{"formula": "rhombohedral Ca2AtBr3", "sg": "R-3m, no. 166", "xc": "r2SCAN+rVV10", "splitting of the top two valence bands [eV]": 0.02}